| Formula | System | Functional | Remark | log10 of the reactive uptake coefficient at 300 °C, excluding site blocking by the layer |
|---|---|---|---|---|
| surface reaction CH3CH2OH(ads) → CH2CH2OH(ads) + H(ads) on Cp-covered Ru(0001) (1.9 Cp nm⁻²) | simulation cell of 1.59 nm² in the surface plane | harmonic transition-state theory on rev-vdW-DF2 | this method missed its lab check on clean surfaces' barriers; any barrier to entering the layer is left out | -4.2 |
| surface reaction Ti(N(CH3)2)4(a) → Ti(N(CH3)2)3(a) + N(CH3)2(a) on Si-terminated C54-TiSi2(111) with a preadsorbed H density of 13.2 nm⁻² | simulation cell of 1.82 nm² in the surface plane | harmonic transition-state theory on r2SCAN+rVV10//rev-vdW-DF2 | the same calculation in rev-vdW-DF2 missed its lab check on clean surfaces' barriers; the layer has a lower arrangement that the search missed; the surface itself rearranges; counts from the reactant's rearranged layer; the top may be too high, as its layer is in a higher form than the reactant's; the search may have missed a lower arrangement of the layer; may include a further rebuilding of the surface; any barrier to entering the layer is left out; may be too fast, as any rise to the separated fragments isn't counted | -8.5 |
| HCHO* → HCO* + H* on Mo(110) already carrying 12.5 × 10¹⁴ CO/cm² | simulation cell of 1.12 nm² in the surface plane | harmonic transition-state theory on optB88-vdW//rev-vdW-DF2 | the same calculation in rev-vdW-DF2 missed its lab check on clean surfaces' barriers; the barrier may be too high, as the path starts above the reactants' lowest state; any barrier to entering the layer is left out | -2.9 |
| reaction Ir(C2H4)2(Cp)* → Ir(cyclo[CCHCHCHCH])(C2H4)2* + H* on Ir(111) precovered with 5.6 NH per nm² | simulation cell of 1.61 nm² in the surface plane | harmonic transition-state theory on RPBE//rev-vdW-DF2 | counts from the reactant's rearranged layer; the search may have missed a lower arrangement of the layer; may be too fast, as any rise to the separated fragments isn't counted | -17.3 |